First-principles data

We ran r2SCAN on r2SCAN+rVV10 geometries on an In atom (bonded to 3 C, and to 3 Cu of the surface) of intact adsorbed (3-dimethylaminopropyl)dimethylindium on clean (111) surface of copper (θ = 1.14 nm⁻²) (remark: partly dissociated, with a bond stretched by over 18%; at best metastable, as a reacted form is lower) and found that its ground-state q_Bader(In) is 1.02 e, its Bader charge of In with the core hole (hole charge included) is 1.17 e and its core-hole-induced increase in the adsorbate's Bader electron count (overestimates CT) is 0.76.